Simulation summary

Formula  Symmetry  Method  Polycrystalline P-wave velocity [km/s]  v_t (polycrystal) [km/s]  θ_D from elastic constants [K]
orthorhombic Sc6TeSe  No. 38  PBEsol  5.294  3.010  357.4
cubic CdNaAs  No. 216  r²SCAN  4.032  2.314  267.5